Calculated properties

| Formula | System | Functional | Remark | Result |
|---|---|---|---|---|
| low-density non-crystalline InGaZnO4 (mass density 4.75 g/cm³) | O atom (bonded to 2 In and 1 Ga; 2.62 Å from the defect) at interstitial H (charge -1; as H on metal; nearest metals In at 1.9 Å, Zn at 1.9 Å, In at 2.3 Å, Ga at 3.1 Å and In at 3.3 Å) | LAK on r2SCAN geometries | such values missed their lab check; a learned potential made the glass; usually not the lowest form at this charge; includes a lasting rearrangement of the glass | ¹⁷O NMR quadrupolar coupling parameter C_Q 3.61 MHz |
| a-InGaZnO (In:Ga:Zn = 2:1:1) | O atom (neighbours Ga at 2.00 Å (which has 5 O), In at 2.06 Å (4 O), In at 2.27 Å (5 O), In at 2.31 Å (3 O); 2.82 Å from the defect) at an O vacancy holding one H (charge -1; as H on metal; the missing O was bonded to 4 In; nearest metals In at 1.9 Å, In at 2.4 Å, In at 2.7 Å, In at 2.9 Å and In at 3.5 Å) | HSE06 on r2SCAN geometries | such values missed their lab check; a learned potential made the glass; it may ionize in a larger cell; metals trap two of the electrons, and in HSE06 such forms are almost never as stable as charge +1 | ¹⁷O NMR quadrupolar coupling parameter C_Q -3.76 MHz; η (EFG) 0.77 |
| amorphous In2O3 | O atom (bonded to 3 In; 3.88 Å from the defect) at an O vacancy (charge +2; the missing O was bonded to 3 In; nearest metals In at 2.5 Å, In at 2.9 Å, In at 3.2 Å, In at 3.6 Å and In at 3.8 Å) | HSE06 on r2SCAN geometries | such values missed their lab check; a learned potential made the glass; includes a lasting rearrangement of the glass | ¹⁷O NMR quadrupolar coupling parameter C_Q 4.03 MHz |
| non-crystalline In-Zn oxide of metal composition In:Zn = 2:1 | O atom (bonded to 3 In and 1 Zn; 3.46 Å from the defect) at interstitial H (charge +1; as a hydroxyl; nearest metals Zn at 2.3 Å, In at 2.6 Å, In at 2.6 Å, Zn at 2.6 Å and In at 2.9 Å) | r2SCAN meta-GGA | such values missed their lab check; a learned potential made the glass | ¹⁷O NMR quadrupolar coupling parameter C_Q 1.69 MHz; η (EFG) 0.09 |